Computed values

With HSE06 on r²SCAN geometries, we obtain for an O atom (bonded to 3 In; 2.37 Å from the defect) at an O vacancy (charge +2; the missing O was bonded to 4 In; nearest metals In at 2.0 Å, In at 2.2 Å, In at 2.3 Å, In at 2.3 Å and Ga at 3.4 Å) in amorphous In-Ga-Zn oxide (In:Ga:Zn = 10:1:1) (remark: such values missed their lab check; a learned potential made the glass) a quadrupole coupling C_Q of ¹⁷O of 2.88 MHz.
With TASK, we obtain for interstitial H near the Al2O3/As-terminated GaAs(001) interface (8.8 Å into the GaAs from interface 1, the upper As-terminated (001) face of GaAs against Al2O3, bonded to 1 As + 1 Ga at charge +1, bonded to 1 Ga at charge -1) (remark: one site in one model; a metastable level in HSE06; the same calculation in HSE06 missed its lab check) a transition level above valence band of GaAs (+1/0) of 1.21 eV and a transition level above valence band of GaAs (0/-1) of 0.24 eV.
Calculations on interstitial Al in α-Ga2O3 (R-3c) (charge +3, no free-carrier scattering, 1e20 defects/cm³) with r²SCAN + T-matrix and Boltzmann transport (remark: this method missed its lab check on dopants that give free carriers; the defect's scattering is probably a little low) yield a lattice thermal conductivity at 300 K (perpendicular to c) of 11.8 W/(m K) and a lattice thermal conductivity at 300 K (along c) of 12.8 W/(m K).
Calculations on a surface Ti atom (bonded to 5 O, and to F of the adsorbate; 1.6 Å below the adsorbate-free surface's top heavy atom; one of 3 alike) beside intact adsorbed HfF4 on hydroxylated anatase TiO2(001) at a terminal OH coverage of 4.7 nm⁻² (coverage 0.78 per nm²) with r²SCAN ΔSCF on r²SCAN+rVV10 geometries (remark: its lab check passed, but had no case like this; the real surface's full reconstruction is left out; less sure for a transition metal in a compound) yield a core-level Ti 2p3/2 binding-energy shift (relative to the substrate's own line) of 0.04 eV, an initial-state part of the Ti 2p3/2 shift (relative to the substrate's own line) of -0.15 eV and a final-state (screening) part of the Ti 2p3/2 shift (relative to the substrate's own line) of 0.19 eV.
With B3LYP-D4/C-PCM with 12 explicit outer waters, we obtain for aqueous [Bi(C2H3O2)2(H2O)5]⁺ (tricapped trigonal prismatic, singlet, ligand bound by 4 carboxyl O; ligand, in any protonation state: acetate) a mean bond length from Bi to the ligand's carboxyl O of 2.539 Å, a mean bond length from Bi to water of 2.623 Å, a number of hydrogen bonds donated to the outer waters of 10 and a number of hydrogen bonds accepted from the outer waters of 7.
With detailed balance with unit sticking on optB88-vdW//rev-vdW-DF2, we obtain for Al(CH3)2Cl adspecies on the Al termination of Ni2Al3(10-11) (remark: the same calculation in rev-vdW-DF2 missed its lab check on binding energies) a log10 of the desorption rate constant in s⁻¹ (200 °C) of -0.2, a log10 of the desorption rate constant in s⁻¹ (300 °C) of 3.0 and a log10 of the desorption rate constant in s⁻¹ (400 °C) of 5.1.
With harmonic transition-state theory on rev-vdW-DF2, we obtain for the reaction chd* → cyclo[CH2CHCHCHCHCH]* + H* on Rh(111) precovered with 1.9 (MeCp) per nm² (1.57 nm² cell, chd: 1,3-cyclohexadiene) (remark: this method missed its lab check on clean surfaces' barriers; the saddle is mainly another motion than the bond's breaking; may be too fast, as any rise to the separated fragments isn't counted) a log10 of the forward rate constant in s⁻¹ (200 °C) of 9.3, a log10 of the forward rate constant in s⁻¹ (300 °C) of 10.0 and a log10 of the forward rate constant in s⁻¹ (400 °C) of 10.4.
Calculations on a substitutional Te dopant next to a substitutional Au dopant (Te_{Si}–Au_{Si}) in Si (charge 0, spin 1/2, about Cs symmetry, nucleus: Si with 4 Si at 2.36 to 2.37 Å, 5.9 Å from the atom with the most spin, mean of 2 alike) with HSE06 (remark: the isotropic part lacks core polarization) yield a principal ²⁹Si hyperfine value (smallest in size) of -24.9 MHz, a principal ²⁹Si hyperfine value (middle in size) of -25.7 MHz and a principal ²⁹Si hyperfine value (largest in size) of -38.5 MHz.
Calculations on aqueous Mo-O scission with F⁻ as the etching species (MoO2(OH)-OMoO2OH cluster for MoO3) (4 further explicit waters, etchant at 1 mol/L, a path on which the metal first binds the new group) with B3LYP-D4/C-PCM (remark: this method missed its lab check; the metal has fewer neighbors than in many solids, so may react far more easily than its film; the metal may hold too few waters; ωB97M-V's barriers on metals are below measured ones; forms with a further bridge, which can be much lower, were left out) yield a Gibbs energy rise at 25 °C (between the two points that set ωB97M-V's barrier) of 33.2 kJ/mol.
With rev-vdW-DF2, we obtain for atomic S on the Si/Ti-terminated C54-TiSi2(131) surface (axes a < b < c, 1.4 S atoms/nm², most stable site) (remark: this method missed its lab check on pure metals) an adsorption energy (S taken from gaseous H2S minus H2, negative if exothermic) of -2.36 eV.
Calculations on the reaction MoBr4* + SiH3* → MoBr3* + SiH3Br* on Mo/Si-terminated tetragonal MoSi2(110) with rev-vdW-DF2 yield a Mo-Br distance in the transition state (breaking bond) of 4.37 Å, a Br-Si distance in the transition state (forming bond) of 3.06 Å, a magnitude of the transition state's imaginary frequency (rigid slab) of 41 cm-1, a net Bader charge on the adsorbate in the transition state of -1.30 e and a zero-point correction to the forward barrier of -0.01 eV.
Calculations on Mg at the Si position next to As at the Si position (Mg_{Si}–As_{Si}) in 4H-CSi (in its lowest form at each charge) with DD-r²SCAN (remark: not checked against measurements) yield a relaxation volume (charge 0) of 9.3 Å³, a slope of the formation energy with tensile biaxial strain in the (001) plane (charge 0) of -240 meV/%, a slope of the formation energy with tensile strain under uniaxial stress along [100] (charge 0, minimum over orientations) of -126 meV/% and a slope of the formation energy with tensile strain under uniaxial stress along [100] (charge 0, maximum over orientations) of -73 meV/%.